First-principles data

TM run on ferroelectric LiNbO3 (space group R3c, #161), substitutional In on the Nb site (In_Nb), 1 of 8 replaced finished: net spin moment of the cell = 2 μB, largest spin moment on one atom = 0.445 μB
PBEsol run on FeCoPtNi5 (space group P4/mmm, #123), neutral Fe vacancy defect (v_Fe), supercell of 32 atoms finished: density of states within about 0.4 eV of the Fermi level = 1.229 states/eV per atom, spin polarisation near the Fermi level = -55.32 %, net spin moment of the cell = 29.48 μB, largest spin moment on one atom = 2.819 μB
PBEsol run on Co4Pd3 (space group Immm), (110) surface, 10.5 Å film finished: mean distance to the nearest neighbour = 2.460 Å, distance between the film's outermost nuclei = 8.704 Å, shortest distance between two atoms = 2.356 Å
r²SCAN+SOC run on LaPdAgSn2 (space group P4/nmm, #129), neutral H in an interstitial position (H_i), 30-atom host supercell, chemical potentials taken from the elemental phases (remark: doubtful: it includes the strain energy of another functional's geometry) finished: defect formation energy = 0.37 eV
r2SCAN run on V3C (space group Pmmn, #59), neutral C vacancy defect (Va_C), in the carbon-rich limit, using a cell of 32 atoms finished: defect formation energy = 2.25 eV
PBEsol run on RhCo3 (space group P6_3/mmc, #194), (0001) slab, slab thickness = 8.1 Å finished: net moment = 1.55 μB per atom
sX-LDA run on ZrF4 (space group P2_1/c, #14), (001) slab, slab thickness = 7.7 Å finished: ionization potential = 12.62 eV
PBEsol run on BaAgCuAs2 (space group P4/nmm, #129) finished: density of states within about 0.4 eV of the Fermi level = 0.375 states/eV per atom
HISS+SOC run on Rb4Au2O (space group C2/m, #12), (010) slab, slab thickness = 8.7 Å finished: ionization potential = 3.30 eV
PET-OMat-S (machine-learned potential) run on NbIr4Al5 (space group P4/mmm, #123) (remark: without LO-TO splitting) finished: top optical phonon = 423 cm⁻¹
PBEsol run on ScV2B6 (space group P6/mmm), neutral B interstitial, 27-atom cell, from the pure elements finished: defect formation energy = 3.62 eV
HSE06 run on YbPt2B (space group P6_222, #180), neutral Yb vacancy defect (v_Yb), 36-atom host supercell, chemical potentials taken from the elemental phases (remark: doubtful: it includes the strain energy of another functional's geometry) finished: defect formation energy = 3.97 eV